| Crystal | Space group | System | Functional | Formation energy [eV] |
|---|---|---|---|---|
| YCoAl | #74 | neutral yttrium-site vacancy, Y-rich limit | DFT-r2SCAN | 1.4 |